First-principles data

## Mo(cyclo[C(CH2)CHCHCHCHCH])(PhMe) adsorbed on Mo(110)
rev-vdW-DF2 results
shortest bond from adsorbate Mo to surface Mo: 2.34 Å
shortest bond from adsorbate C to surface Mo: 2.14 Å
longest C-C bond length within the adsorbate: 1.53 Å
longest Mo-C bond length within the adsorbate: 2.48 Å